[r²SCAN+rVV10] triclinic C₁₁H₁₅N₅OS₂ in P1̄: formation energy = -0.1 eV per atom
[r²SCAN+rVV10] CsScGeCl6 in P312: formation energy = -2.0 eV per atom
[r²SCAN] La3ScIn12 in P4/mmm: formation energy = -0.5 eV per atom
[r²SCAN+rVV10] triclinic C₁₄H₆Br₄F₄I₂N₆ in P1̄: formation energy = -0.2 eV per atom
[r²SCAN+U] orthorhombic HgNiF₂ in Fdd2: formation energy = -1.5 eV per atom
[r²SCAN] rhombohedral NiPt₂Si₄ in R3̄m: formation energy = -0.5 eV per atom
[r²SCAN+rVV10] rhombohedral Na₂CaPbBr₆ in R3: formation energy = -1.7 eV per atom
[r²SCAN+rVV10] triclinic C₉H₁₁BO₄ in P1̄: formation energy = -0.4 eV per atom